{"formula": "cubic Sn6SiO8", "sg": "F-43m", "case": "shear strain of +2.25% between the [110] and [001] directions", "xc": "DFT (r2SCAN)", "remark": "without LO-TO splitting", "highest zone-center phonon frequency [cm-1]": 886}